Simulation summary

1. ordered Mo₀.₇₅W₀.₂₅S₂ (Imm2), [001] axis strained uniaxially by +0.75%: DFT (PBE) hole effective mass mh* harmonically averaged over directions 0.663 m₀
2. PbCdS₂ (P3m1): DFT (PBEsol) (remark: doubtful) hole effective mass mh* harmonically averaged over directions 0.730 m₀
3. CdSnSi₂O₇ (C2), +1.5% biaxial strain parallel to (001): r²SCAN+rVV10 hole effective mass mh* harmonically averaged over directions 1.855 m₀
4. ordered Ga₀.₂₅Al₀.₇₅As (Cm), sheared by +1.5% between the [001] and [010] axes: GLLB-SC hole effective mass mh* harmonically averaged over directions 0.299 m₀
5. TiRuTe (F4̄3m): DFT (r2SCAN) hole effective mass mh* harmonically averaged over directions 0.564 m₀, GH 59.48 GPa, Young's modulus (Voigt–Reuss–Hill average) 158.6 GPa, elastic stiffness constant C11 240.1 GPa, elastic stiffness constant C12 117.1 GPa
6. Ga₃P₂As (Cc), -3% biaxial strain parallel to (001): GLLB-SC hole effective mass mh* harmonically averaged over directions 0.224 m₀
7. tetragonal bismuth oxide bromide (P4/nmm), [100] axis strained uniaxially by +1.5%: DFT (LDA) (remark: doubtful) hole effective mass mh* harmonically averaged over directions 0.963 m₀
8. ordered Hf₀.₂₅Ti₀.₇₅O₂ (Immm), [010] axis strained uniaxially by +0.75%: GFN1-xTB (tight binding) hole effective mass mh* harmonically averaged over directions 0.803 m₀, E_strain 0.415 meV per atom, applied uniaxial stress (σ > 0 for tension) 1.835 GPa
9. Ce3HfO8 (C2/m): DFT (r2SCAN) (remark: doubtful) hole effective mass mh* harmonically averaged over directions 1.922 m₀
10. GaBO₂S (Ima2), sheared by +1.2% between the [010] and [001] axes: DFT (PBE) (remark: doubtful) hole effective mass mh* harmonically averaged over directions 3.450 m₀
11. Li₈GeO₆ (P6₃cm): DFT (PBE) hole effective mass mh* harmonically averaged over directions 2.277 m₀
12. ordered HfS₀.₂₅Se₁.₇₅ (P3m1): rev-vdW-DF2 hole effective mass mh* harmonically averaged over directions 0.256 m₀
13. MgZnSi2As4 (I-4), -3.6% uniaxial strain along [110]: r²SCAN+rVV10 hole effective mass mh* harmonically averaged over directions 0.246 m₀
14. ordered W₀.₅Mo₀.₅SSe (P3m1), +1% biaxial strain parallel to (0001): GFN1-xTB (tight binding) hole effective mass mh* harmonically averaged over directions 0.629 m₀, E_strain 2.201 meV per atom, mean in-plane stress (negative in compression) 1.896 GPa
15. Zr₂HfGeO₈ (Cm): GLLB-SC (remark: doubtful) hole effective mass mh* harmonically averaged over directions 5.566 m₀
16. Sr₂SO₅ (C2/m): DFT (PBEsol) (remark: doubtful) hole effective mass mh* harmonically averaged over directions 2.178 m₀